| compound | space group | system | method | result |
|---|---|---|---|---|
| ThCr2Si2-type LaNi2As2 | - | - | WC | electronic density of states near the Fermi level (within about 0.2 eV) 0.525 states/eV per atom |
| rhombohedral ZnAlAsSe | R3m, #160 | ε_biax = -1.5% in the (0001) plane | BEEF-vdW | strain energy E_s 4.667 meV per atom; average in-plane stress (tensile positive) -2.074 GPa |
| OsGaAl | I4mm | - | DFT-r2SCAN | a 3.180 Å; unit-cell parameter c 8.224 Å; crystal density 11.46 g/cc; mean NN distance 2.618 Å |
| Hf4ZrTiN4 | P2/m | - | SevenNet-0 (machine-learned potential) | atomic volume 13.6 Å3/atom |